r2SCAN meta-GGA predicts that C incorporated on the F sublattice (CF) in tetragonal MgF2 (remark: the spin is unsure) has a unpaired electrons (charge +3) of 0.0, a unpaired electrons (charge +2) of 1, a unpaired electrons (charge +1) of 2, a unpaired electrons (charge 0) of 3, a unpaired electrons (charge -1) of 2 and a unpaired electrons (charge -2) of 1.

r2SCAN+rVV10 predicts that C incorporated on the Se sublattice (CSe) in 3R-InSe (on the 3a site with 3 In neighbours at a mean 2.65 Å) has a unpaired electrons (charge 0) of 0.0, a unpaired electrons (charge -1) of 1 and a local moment on the C atom (charge -1, in its PAW sphere) of 0.40 μB.